PtCuAl3 [P3m1], +2% biaxial strain in the (0001) plane; DFT (r2SCAN); theoretical electronic band gap: 0.0 eV
Sb2 Se2 Te1, nanosheet, +2.25% in-plane uniaxial strain perpendicular to the shortest lattice vector; r²SCAN+D4; harmonic average of the effective mass of holes over crystal directions: 0.674 m0